DFT results

pristine Cu(111), RuO4 adsorbed on a full inhibitor layer of acetic acid (bound by AcOH → C2H3O2* + ½ H2; 6.7 per nm²), less one molecule per cell,, 1.48 nm² cell, gas at 10 Pa; transition-state theory on r2SCAN+rVV10 (remark: not checked against measurements; the inhibitors move aside, over an unknown barrier; with estimated vibrations); log₁₀ of the equilibrium fractional surface coverage of the undissociated molecule at 250 °C, reactions excluded 0.0
amorphous In-Ga-Zn oxide (In:Ga:Zn = 5:1:6), O atom (neighbours Zn at 1.98 Å (which has 4 O), In at 2.10 Å (6 O), In at 2.15 Å (6 O), In at 2.28 Å (6 O)), defect-free, quenched sample 3; HSE06 ΔSCF on r2SCAN geometries (remark: not checked against measurements; a learned potential made the glass); O 1s chemical shift in binding energy, referenced to the average of all O sites in the defect-free film -0.18 eV
MgAl2O4 spinel (Fd-3m), B on O's site; DD-RSH-CAM; ZPL for capture of a valence-band hole (initial charge state +2) 5.38 eV; E_rel (h⁺ capture at q = +2) 1.74 eV; average phonon energy ⟨ħω⟩ for hole trapping at a defect of charge +2 93 meV; HR factor S, lower limit (h⁺ capture, charge state +2) 18.6; crossing-point barrier for nonradiative multiphonon hole capture by the center in charge state +2 1.90 eV; PL peak position for radiative hole capture by the +2 charge state 3.64 eV
breaking of the Si-C bond in a cluster model of SiC or SiCO, Si(OH)2F-CH2SiH3, by H2O in the aqueous phase, 3 further explicit waters, in pure water, associative path; r2SCAN-D4/SMD//B3LYP-D4 (remark: this method missed its lab check; the change with temperature is unreliable); lg(k/s⁻¹) per bond from Eyring theory in pure H2O at 80 °C -11.2; lg(k/s⁻¹) per bond from Eyring theory in pure H2O at 160 °C -8.4
free-standing HfO2 slab (parent phase: polar orthorhombic Pca21, orientation: (001), cation layers: 6), polar axis c, 1×2 cell, with 2 × (OH⁻ added on the positive face and H⁺ added on the negative face), doped with 1 Ca for Hf and 1 O vacancy per 52 Å² cell, dopants in the outermost cation layer at the polarization's positive face; LDA on r2SCAN+rVV10 geometries (remark: not checked against measurements); solution energy (taking up rock-salt CaO and giving off monoclinic HfO2) -0.534 eV per Ca
amorphous InGaZnO4, Zn atom (bonded to 4 O at 1.95 to 2.02 Å), defect-free, quenched sample 3; LAK on r2SCAN geometries (remark: such values missed their lab check; a learned potential made the glass); nuclear quadrupole coupling constant C_Q of ⁶⁷Zn -15.1 MHz
reaction of Al(CH3CH(CH2)CH3)3Cl* with Rh(CO)2* to give Al(CH3CH(CH2)CH3)2Cl* and Rh(CH3CH(CH2)CH3)(CO)2* on the Al/Rh-terminated (110) surface of RhAl; optB88-vdW//rev-vdW-DF2 (remark: this method puts whole depositions too far uphill; an adsorbate has partly split); ΔrE for separately adsorbed species -0.69 eV
a-TiO2 slab with 4.1 surface OH per nm², reaction O-H* + Ru(EtCp)2 → O-Ru(EtCp)* + EtCpH (Ru(EtCp)2 = bis(ethylcyclopentadienyl)ruthenium), 1.46 nm² cell, gas at 10 Pa; transition-state theory on rev-vdW-DF2//r2SCAN+rVV10 (remark: this method missed its lab check on sticking probabilities; one patch of a glass that a learned potential made); Arrhenius Ea of the reaction from the adsorbed state at 250 °C 1.53 eV; log10 of the forward rate constant from the adsorbed state (s⁻¹) at 250 °C -2.7; log10 of the backward rate constant (s⁻¹) at 250 °C 7.1; log10 of the reactive sticking probability at 250 °C -11.6